* ScNi4In (F-43m): DFT-PBEsol formation energy from the elements -0.44 eV per atom
* Ir$_2$Si$_2$W (P$\bar{3}$m1): vdW-DF-cx formation energy from the elements -0.18 eV per atom
* Co$_5$Cu$_4$La$_2$Ni (Cmmm): DFT-PBEsol formation energy from the elements -0.04 eV per atom
* GeIr$_6$Si (I$\bar{4}$2m): DFT (LDA) (remark: doubtful: it includes the strain energy of another functional's geometry) formation energy from the elements -0.24 eV per atom
* HfNi$_4$ (I4/m): rev-vdW-DF2 formation energy from the elements -0.34 eV per atom
* AgAlAuY (F$\bar{4}$3m): DFT-r2SCAN formation energy from the elements -0.57 eV per atom
* Se$_6$SnTaZr (P3m1): LAK (remark: doubtful: it includes the strain energy of another functional's geometry) formation energy from the elements -0.83 eV per atom
* Y4Al2O (I4/mmm): OFR2 (remark: doubtful: it includes the strain energy of another functional's geometry) formation energy from the elements -1.10 eV per atom
* NaSe$_2$Tl (R$\bar{3}$m): DFT-r2SCAN formation energy from the elements -0.66 eV per atom
* NbW5Ta2 (I4/mmm): r²SCAN+SOC formation energy from the elements -0.08 eV per atom
* Zr2MoRh (Fm-3m): DFT-PBEsol formation energy from the elements -0.44 eV per atom
* Au$_2$KSbSe$_4$ (I$\bar{4}$2m): DFT-PBEsol formation energy from the elements -0.21 eV per atom
* Al$_8$CoNi$_2$Pt (C2/m): LAK (remark: doubtful: it includes the strain energy of another functional's geometry) formation energy from the elements -0.39 eV per atom
* Fr6Te2SeS (P3): r²SCAN+SOC formation energy from the elements -1.15 eV per atom
* CaMg$_2$Pt$_3$ (P4/mmm): rMS-RPBEl formation energy from the elements -0.73 eV per atom
* Bi$_2$S$_3$SbSc$_6$ (C2/m): DFT-r2SCAN formation energy from the elements -1.47 eV per atom
* C$_3$Si (P31m): DFT-r2SCAN formation energy from the elements 0.28 eV per atom
* Ba2AlGa3Te8 (P-42m): PET-OMAD-S (machine-learned potential) formation energy from the elements -0.78 eV per atom
* Mn$_4$PtTa (F$\bar{4}$3m): RPA@r²SCAN formation energy from the elements -0.22 eV per atom
* AuCu$_4$Pd (F$\bar{4}$3m): DFT (LDA) formation energy from the elements -0.03 eV per atom
* Ba$_3$HfP$_6$Ti$_2$ (C2/m): PET-MAD-S 1.6 (machine-learned potential) formation energy from the elements -1.20 eV per atom
* NPSc$_2$ (R$\bar{3}$m): DFT-PBEsol formation energy from the elements -1.64 eV per atom
* BaNi (P6$_3$/mmc): optB86b-vdW (remark: doubtful: it includes the strain energy of another functional's geometry) formation energy from the elements -0.04 eV per atom
* InGa2Zn (R-3m): DFT-r2SCAN formation energy from the elements 0.11 eV per atom